At the PBEsol level, alpha-magnesium sesquicarbide (1 0 0) (10.5 Å thin film) shows an ionization energy of 4.78 eV.
At the PET-MAD-S 1.6 (machine-learned potential) level, Cd substituting for Au in Sc4Ir2Au (R-3m) (1 in 4) shows a substitution energy of 1.11 eV.